Simulation summary

underdense amorphous InGaZnO₄ of density 4.75 g/cm³, In atom (neighbours O at 2.03, 2.04, 2.11 and 2.12 Å; nearest metal Ga at 3.39 Å; 3.14 Å from the defect) at interstitial H (charge 0; as H on metal; nearest metals Zn at 1.8 Å, Zn at 1.8 Å, In at 2.7 Å, Ga at 2.9 Å and In at 3.1 Å)
functional: HSE06 on r2SCAN geometries
remark: a learned potential made the glass; the structure isn't a minimum in HSE06; this method's Ga and In couplings were 30 to 70% too small in two measured radicals; the isotropic part lacks core polarization; this form is never the stable one in HSE06
¹¹⁵In Fermi contact hyperfine coupling: -50.2 MHz
smallest-magnitude principal value of the ¹¹⁵In hyperfine tensor: -49.8 MHz
middle eigenvalue of the In-115 hyperfine matrix (ordered by magnitude): -50.1 MHz
strongest principal hyperfine coupling to the indium-115 nucleus: -50.7 MHz